Calculated properties

the gas-phase reaction ReCp(CO)2(py) → ReCp(CO)2 + pyridine (py: pyridine) was studied in PBE0-D3(BJ), where its r(Re-N), leaving ligand, reactant geometry equals 2.130 angstrom, its Σ(Wiberg-Mayer bond orders) to the leaving ligand equals 0.49, its relaxed stretching force constant of the bond being broken equals 183 N/m, its QTAIM charge of the leaving ligand in the reactant equals 0.05 e and its electronic dissociation energy with fragments kept at their geometries in the reactant equals 206 kJ/mol.